compound & symmetry & system & theory & remark & result \\
\hline
SrLa & P-6m2 & (11-20) surface, 5.8 Å film & DFT-PBEsol & - & work function 2.61 eV \\
Cs$_{2}$NbF$_{6}$ & P$\bar{3}$m1 & neutral point defect Cs$_{\mathrm{i}}$, supercell size: 27 atoms, reference: pure elements & LAK & doubtful: it includes the strain energy of another functional's geometry & defect formation energy 0.93 eV \\